Computed values

C_Si substitutional defect at the (131) twin boundary in C54-type TiSi2, substituting on the most compressed Si site, one solute atom per 0.73 nm², with a the shortest axis and c the longest; r2SCAN (remark: not checked against measurements; the solute relaxes over 1 Å off that site); segregation energy from its most stable form, off the lattice sites beside an empty Si site, in bulk TiSi2 (negative if bound) -1.32 eV